Calculated properties

HSE06 gives oxygen vacancy near the Al2SiO5/GaN(0001) interface (1.1 Å into the amorphous Al2SiO5 from interface 2, the N face, (000-1), of GaN against Al2SiO5, at a site bonded to 2 Al + 1 Si) (remark: one site in one model; a metastable level; a lower structure may be missing; this method missed its lab check; includes rebonding) a vertical trap level above EV of GaN, charge state +1 → +2 of 1.34 eV, a reorganization energy in the final charge state, q = +1 → +2 of 1.73 eV and a ΔQ between the relaxed geometries of charge states +2 and +1 of 6.2 amu^½ Å. HSE06 predicts that near-interface V_Ga, fully strained (pseudomorphic) Al0.5Ga0.5N on GaN(0001) (6.2 Å into the GaN from interface 1, the Ga face, (0001), of GaN against Al0.5Ga0.5N, at a site bonded to 4 N) (remark: one site in one model; this method missed its lab check) has a vertical trap level above EV of GaN, charge state 0 → -1 of 1.83 eV, a reorganization energy in the final charge state, q = 0 → -1 of 0.45 eV, a vertical trap level above EV of GaN, charge state -1 → 0 of 0.90 eV, a reorganization energy in the final charge state, q = -1 → 0 of 0.49 eV and a ΔQ between the relaxed geometries of charge states 0 and -1 of 1.7 amu^½ Å. HSE06 predicts that a Ga vacancy near the interface of pseudomorphic Al0.25Ga0.75N on GaN(0001) (1.0 Å into the Al0.25Ga0.75N from interface 2, the N face, (000-1), of GaN against Al0.25Ga0.75N, at a site bonded to 4 N) (remark: one site in one model; this method missed its lab check) has a vertical trap level above EV of GaN, charge state -2 → -3 of 2.87 eV, a reorganization energy in the final charge state, q = -2 → -3 of 0.74 eV, a vertical trap level above EV of GaN, charge state -3 → -2 of 1.59 eV, a reorganization energy in the final charge state, q = -3 → -2 of 0.55 eV and a ΔQ between the relaxed geometries of charge states -2 and -3 of 1.7 amu^½ Å. HSE06 gives N-on-O substitution close to the Al2O3/GaN(0001) heterointerface (1.1 Å into the amorphous Al2O3 from interface 1, the Ga face, (0001), of GaN against Al2O3, at a site bonded to 2 Al + 1 Ga) (remark: one site in one model; one charge is only metastable; the glass itself may hold the carrier; includes a wider rearrangement of the stack; not converged with the cell's size; this method missed its lab check; includes rebonding) a vertical trap level above EV of GaN, charge state +4 → +3 of 1.48 eV, a reorganization energy in the final charge state, q = +4 → +3 of 1.61 eV and a ΔQ between the relaxed geometries of charge states +4 and +3 of 6.6 amu^½ Å. HSE06 predicts that oxygen vacancy near the HfO2/GaN(0001) interface (0.8 Å into the amorphous HfO2 from interface 1, the Ga face, (0001), of GaN against HfO2, at a site bonded to 1 Ga + 2 Hf) (remark: one site in one model; a metastable level; includes a wider rearrangement of the stack; not converged with the cell's size; this method missed its lab check; includes rebonding) has a vertical trap level above EV of GaN, charge state +1 → 0 of 3.08 eV, a reorganization energy in the final charge state, q = +1 → 0 of 1.07 eV, a vertical trap level above EV of GaN, charge state 0 → +1 of 0.97 eV, a reorganization energy in the final charge state, q = 0 → +1 of 1.04 eV and a ΔQ between the relaxed geometries of charge states +1 and 0 of 7.1 amu^½ Å. HSE06 predicts that a Ga vacancy near the interface of SiO2 on the polar faces of GaN (3.9 Å into the GaN from interface 2, the N face, (000-1), of GaN against SiO2, at a site bonded to 4 N) (remark: one site in one model; not converged with the cell's size; an unsure charge correction; this method missed its lab check; includes rebonding) has a vertical trap level above EV of GaN, charge state -2 → -3 of 2.95 eV, a reorganization energy in the final charge state, q = -2 → -3 of 0.88 eV, a vertical trap level above EV of GaN, charge state -3 → -2 of 1.56 eV, a reorganization energy in the final charge state, q = -3 → -2 of 0.51 eV and a ΔQ between the relaxed geometries of charge states -2 and -3 of 8.4 amu^½ Å.